formula & system & theory & E_vac − E_F [eV] & experiment \\
\hline
epsilon1-copper germanide & (100) surface plane, 6.2-Å-thick slab & r²SCAN & 4.78 & Cu3Ge (ε1 (orthorhombic), Pmmn): work function = 4.47 eV (film, epitaxial on c-plane sapphire, twinned, average over surface, KPFM) \\